Simulation summary

| Crystal | Space group | Functional | Remark | top zone-centre optical mode [cm^-1] |
|---|---|---|---|---|
| ordered Ga0.5Al0.5PO4 | C2 | r2SCAN | without LO-TO splitting | 1207 |